First-principles data

Compound; Space group; Theory; Result
K2NiF4; I4/mmm; HSE; "HSE06 band gap reduction on ferromagnetic spin alignment 0.99 eV; Eg (HSE06, FM) 5.35 eV"
TlAlTe2; C2/m; r2SCAN+rVV10; "ρ_calc 6.08 g/cm³; energy relative to competing phases 70 meV per atom; cohesive energy Ec 3.26 eV per atom"
LiAlW₂O₈; P2, #3; r²SCAN; "ρ_calc 5.48 g/cm³; energy relative to competing phases 62 meV per atom; cohesive energy Ec 6.16 eV per atom"
ordered NbSe₁.₅S₀.₅; P3m1, #156; optB86b-vdW; average volume per atom 21 Å^3/atom
TiVN2; P63/mmc; r²SCAN; "ρ_calc 5.77 g/cm³; energy relative to competing phases 125 meV per atom; cohesive energy Ec 6.26 eV per atom; electronic density of states at the Fermi level N(EF) 0.65 per eV per atom"
MnRhIrSi; F-43m; r²SCAN; heat of formation -0.7 eV per atom
Cs₂Rh₂F₁₃; P1̄, #2; r²SCAN; "maximum atomic magnetic moment μ_max 1.02 Bohr magnetons; net magnetization 0.00 T; energy advantage of parallel spin alignment over the best alternative arrangement -1 meV per magnetic atom"
ZnCr₂TeSe₃; R3̄m, #166; r²SCAN; "maximum atomic magnetic moment μ_max 3.02 Bohr magnetons; net magnetization 0.45 T; energy advantage of parallel spin alignment over the best alternative arrangement 12 meV per magnetic atom"